Computed values

DFT-r2SCAN predicts that Mg3SeTe5Zn3 (P3m1) has a calculated Eg^dir of 1.449 eV.